PBEsol run on ZrTiO4 (No. 65) finished: directionally averaged hole effective mass (harmonic mean) = 1.995 mₑ
PBEsol run on GaAlAs2 (No. 8), biaxial ε∥ = +1%, (001) plane finished: directionally averaged hole effective mass (harmonic mean) = 0.168 mₑ, strain energy per atom = 1.791 meV/atom, mean in-plane stress σ∥ (positive = tensile) = 1.254 GPa